Simulation summary

## As (arsenic) (C2/m)
LDA results
remark: doubtful
relative energy vs. the Pm-3m polymorph: 2.88 meV atom⁻¹

## PbZrO3 (lead zirconate) (P4mm)
PBEsol results
relative energy vs. the Pm-3m polymorph: -40.78 meV atom⁻¹